{"compound": "NH2/NH-terminated β-Si3N4(0001) (6.0 NH2 nm⁻², 6.0 NH nm⁻²)", "system": "reaction N-SiH2(NEt2)* + NH2 → N-SiH(NH2)(NEt2)* + H (ligand's substitution by a radical; following N-H* + SiH2(NEt2)2 → N-SiH2(NEt2)* + HNEt2; the grafted Si is bonded to one NH of the surface), A = 1.50 nm² per surface cell", "method": "rev-vdW-DF2//r2SCAN+rVV10", "remark": "not checked against measurements; a barrierless path may exist; a higher saddle may lie on the way; a lower path may exist", "transition-state energy (relative to the separated reactants) [eV]": -0.11, "reverse barrier (from the adsorbed products) [eV]": 0.80}
{"compound": "amorphous-phase GeSe", "system": "reaction Ge-Se + H2O → Ge-OH + H-Se of one molecule with one Ge-Se bond, attack on Ge bonded to 2 Se and 2 Ge at one representative 2.37 Å bond, leaving Se bonded to 2 Ge, 107° bond angle at that Se", "method": "r2SCAN on r2SCAN+rVV10 geometries", "remark": "barely checked against measurements; a learned potential made the glass; probably about 0.2 eV too low, to judge by coupled cluster on molecules; the highest of 2 saddles", "transition-state energy (relative to the free gas and the empty glass) [eV]": 1.69}
{"compound": "α-cristobalite SiO2(101) at 4.9 NH2/nm²", "system": "etch step (*O)SiF3 + HF(g) + HF(g) → *OH + HF(g) + SiF4(g) (HF breaking the last Si-O back bond, with a second HF as the proton's relay; once the site has reacted with 2 HF), simulation cell of 1.63 nm²", "method": "HSE06-D3(BJ)//r2SCAN+rVV10", "remark": "r2SCAN+rVV10 missed its lab check on barriers; a higher saddle may lie on the way; a lower path may exist; the surface is metastable, as it has a lower form", "transition-state energy (relative to the separated reactants) [eV]": 0.53, "reverse barrier (from the adsorbed products) [eV]": 1.34}
{"compound": "amorphous-phase Hf2Si2O5N2", "system": "reaction Hf-O + NH3 → Hf-NH2 + H-O of one molecule with one Hf-O bond, at one Hf–O–Hf linkage of 147°, 1.96 Å breaking bond selected for a low-energy final state, target Hf bonded to 6 O, leaving O to 2 Hf", "method": "rev-vdW-DF2 on r2SCAN+rVV10 geometries", "remark": "barely checked against measurements; a learned potential made the glass; other bonds change too; probably about 0.2 eV too low, to judge by coupled cluster on molecules; the search is unsure in glasses with a metal; the attacked bond doesn't fully break", "transition-state energy (relative to the free gas and the empty glass) [eV]": 0.15}
{"compound": "amorphous-phase GeS2", "system": "reaction S-S + HCl → S-Cl + H-S of one molecule with one S-S bond, d(S–S) = 2.06 Å for a single typical bond, attacked S: 1 S, 1 Ge, leaving S: 1 S, 1 Ge, 94° to the bond", "method": "rev-vdW-DF2 on r2SCAN+rVV10 geometries", "remark": "barely checked against measurements; a learned potential made the glass; probably about 0.2 eV too low, to judge by coupled cluster on molecules", "transition-state energy (relative to the free gas and the empty glass) [eV]": 1.36, "activation barrier (from the molecule's lowest state beside the bond) [eV]": 1.70}
{"compound": "amorphous Zn2SiO4", "system": "reaction Zn-O + H2 → Zn-H + H-O of one molecule with one Zn-O bond, at one 1.87 Å bond picked as typical, with the attacked Zn bonded to 4 O, and the leaving O to 1 Si and 2 Zn at angles of 111° and 127° to the bond", "method": "PBE0-D3(BJ) on r2SCAN+rVV10 geometries", "remark": "barely checked against measurements; a learned potential made the glass; probably about 0.2 eV too low, to judge by coupled cluster on molecules; the search is unsure in glasses with a metal; reducing the cations instead may be far more favourable", "transition-state energy (relative to the free gas and the empty glass) [eV]": 1.56, "activation barrier (from the molecule's lowest state beside the bond) [eV]": 1.67}
{"compound": "amorphous SiOₓ with x = 1.75 (modelled as Si40O70)", "system": "reaction Si-Si + HCl → Si-Cl + H-Si of one molecule with one Si-Si bond, at one 2.38 Å bond picked as typical, with the attacked Si bonded to 3 O and 1 Si, and the leaving Si to 3 O and 1 Si at angles of 107°, 108° and 118° to the bond", "method": "r2SCAN+rVV10", "remark": "barely checked against measurements; the glass is a bond-switching model; other bonds change too; probably about 0.2 eV too low, to judge by coupled cluster on molecules", "transition-state energy (relative to the free gas and the empty glass) [eV]": 1.44, "activation barrier (from the molecule's lowest state beside the bond) [eV]": 1.56}
{"compound": "fluorinated bixbyite In2O3(111), with 3.4 F per nm²", "system": "ligand transfer F* + SnCl4 → Cl* + SnFCl3, which hands Cl to a top In atom (originally bonded to 3 O and 3 F), 1.78 nm² cell", "method": "r2SCAN+rVV10", "remark": "this method missed its lab check on barriers; a higher saddle may lie on the way; the barrier may be largely the molecule's release from another site", "transition-state energy (relative to the separated reactants) [eV]": -0.71, "reverse barrier (from the adsorbed products) [eV]": 0.77}